Simulation summary

clean (2 × 1) Si(001) surface, band of the Si-H stretch of SiH bonded to three Si (one mode per cell) at the reacting site after the step SiHCl3(g) → SiCl3* + H* (at the two atoms of one dimer (bare Si and bare Si)), 2.4 nm² cell by DFT (PBEsol) (remark: not checked against measurements; the product may have lower forms) -> IR intensity per cell from the dynamic dipole normal to the surface 5.2 km/mol